Computed values

CaZrO$_3$/BaTiO$_3$ on a (001) CaZrO$_3$ substrate by a dielectric-dependent hybrid + spin-orbit coupling => valence band offset (CaZrO$_3$ relative to BaTiO$_3$) -0.822 eV, computed band gap E$_g$ of CaZrO$_3$ 6.155 eV, computed band gap E$_g$ of BaTiO$_3$ 3.166 eV
stack of two AlSe monolayers by r2SCAN+rVV10 => interfacial normal stiffness 39.6 GPa/nm, interfacial shear stiffness 10.2 GPa/nm, interlayer distance between facing atomic planes 3.367 Å
CdTe0.5S0.5/InSb0.3125As0.6875 on a (110) CdTe0.5S0.5 substrate by HSE06 + spin-orbit coupling (remark: a layer has next to no gap; this method failed a lab check: barrier for electrons) => conduction band offset (InSb0.3125As0.6875 relative to CdTe0.5S0.5) -0.541 eV
tin substituted for aluminum or gallium at the interface between AlN and the GaN(0001) substrate, 0.71 × 10¹⁴ atoms per square centimeter by r²SCAN => ΔE$_{seg}$ (GaN bulk → interface) 0.27 eV, ΔE$_{seg}$ (AlN bulk → interface) -0.11 eV
arsenene/SnSe$_2$ heterobilayer by r2SCAN+rVV10 => interlayer adhesion energy 12.38 meV Å⁻², d$_{interlayer}$ 3.561 Å, interlayer dipole step 0.006 eV
MgTiO$_3$(0001) with a Re(0001) overlayer by r2SCAN+rVV10 (remark: this method failed a lab check: a work of adhesion's change between two substrates) => work of separation 0.95 J/m^2, W$_{ad}$ (capped at 2γ_metal) 0.95 J/m^2, Young contact angle θ$_Y$ 135 °
LaLuO3/Pb0.5Ba0.5ZrO3 on a (001) Pb0.5Ba0.5ZrO3 substrate by a dielectric-dependent hybrid + spin-orbit coupling (remark: this method failed a lab check: barrier for electrons) => conduction band offset (Pb0.5Ba0.5ZrO3 relative to LaLuO3) -2.105 eV
PtSb/AlN(000$\bar{1}$) by r²SCAN => interfacial energy σ 2.09 J/m^2
NiSb$_2$(010) (Pnnm)/CeO$_2$(110) (Fm$\bar{3}$m) stack by r2SCAN+rVV10 with HSE06 band edges (remark: this method failed a lab check: a barrier's change between two metals on one substrate) => Schottky barrier to the conduction band 0.75 eV, Schottky barrier to the valence band 2.73 eV
Cs(110) (Im$\bar{3}$m)/AlAs(110) (F$\bar{4}$3m) stack by r2SCAN+rVV10 with HSE06 band edges (remark: this method failed a lab check: a barrier's change between two metals on one substrate) => Schottky barrier to the conduction band 0.45 eV, Schottky barrier to the valence band 1.53 eV
a-Ti$_{0.6}$Hf$_{0.4}$O$_2$/GaN interface by r2SCAN with hybrid band edges (remark: a learned potential made the glass) => valence-edge offset (barrier for holes) 0.936 eV
Pm-3m LaZn(100) on P-421m AgYTe2(001) by r2SCAN+rVV10 (remark: this method failed a lab check: work of separation) => work of separation 1.28 J/m^2
cubic potassium hexachloroplatinate (111) covered by fcc rhodium (111) by r2SCAN+rVV10 with HSE06 band edges (remark: this method failed a lab check: a barrier's change between two metals on one substrate) => Schottky barrier to the conduction band 0.34 eV, Schottky barrier to the valence band 2.59 eV
Fd-3m Si(100) on Fd-3m Ge(100), fit 2 by r2SCAN+rVV10 with dielectric-dependent hybrid r2SCAN band edges (remark: this method missed its lab check) => conduction band offset (Si relative to Ge) -0.32 eV; vs expt.: the interface of Si with Ge: conduction band offset = 0.15 eV (Si's edge is the higher, 298 K, n-n heterojunction, Ge grown on cleaved Si, current-voltage)
FeAl$_6$(001) (Cmcm)/BaSnO$_3$(110) (Pm$\bar{3}$m) stack by r2SCAN+rVV10 with HSE06 band edges (remark: this method failed a lab check: a barrier's change between two metals on one substrate) => Schottky barrier to the conduction band -0.79 eV, Schottky barrier to the valence band 3.37 eV
Ru$_2$Si/Si(110), with Zr segregated at the interface by r2SCAN with HSE06 band edges (remark: this method failed its lab check) => Schottky barrier to the conduction band 0.42 eV, Schottky barrier to the valence band 0.70 eV
Pd/Si(110) by r2SCAN with HSE06 band edges => Schottky barrier to the conduction band 0.58 eV, Schottky barrier to the valence band 0.53 eV; vs expt.: Pd on Si: Schottky barrier for electrons = 0.71 eV (n-type Si), Schottky barrier for holes = 0.488 eV (p-type, I-V)
P-6m2 MoP(0001) on P-3m1 Ge2Sb2Te5(0001) by r2SCAN+rVV10 (remark: this method failed a lab check: work of separation) => work of separation 2.74 J/m^2
Ba$_3$Nb$_2$O$_8$(01$\bar{1}$2) (R$\bar{3}$m) deposited on ThOTe(001) (P4/nmm) by r2SCAN+rVV10 with HSE06 band edges => valence band offset (Ba$_3$Nb$_2$O$_8$ relative to ThOTe) -3.33 eV, conduction band offset (Ba$_3$Nb$_2$O$_8$ relative to ThOTe) 2.32 eV
largely disordered PbRh on top of a-HfO$_2$, with 2 O/nm² at the interface by r2SCAN with HSE06 band edges (remark: a learned potential made the glass; doubtful) => Schottky barrier to the valence band 2.909 eV
I4/mmm Ca4Bi2O(001) on Pnna GeAsSe(001) by r2SCAN+rVV10 with HSE06 band edges => valence band offset (Ca$_4$Bi$_2$O relative to GeAsSe) 2.59 eV, conduction band offset (Ca$_4$Bi$_2$O relative to GeAsSe) 1.24 eV
1L PdSe$_2$ contacted by In(101) by r2SCAN+rVV10 => work of adhesion W$_{adh}$ for rigid separation 0.635 J/m^2, out-of-plane spacing between the 2D layer and the electrode 2.683 Å, contact work function 3.942 eV, vacuum level shift on adding the 2D layer 0.519 eV
Ag/ZnO(000$\bar{1}$) by r2SCAN with HSE06 band edges (remark: this method failed its lab check) => Schottky barrier to the conduction band 1.22 eV, Schottky barrier to the valence band 1.28 eV; vs expt.: Ag on ZnO: Schottky barrier for electrons = 0.92 eV ((11-20) face, as-grown surface, C-V)
Zr$_2$Si/6H-SiC(000$\bar{1}$) by r²SCAN => interfacial energy σ 1.47 J/m^2